With HSE06 hybrid DFT, we obtain for YSiGe (P63/mmc) a computed electronic band gap of 0.00 eV.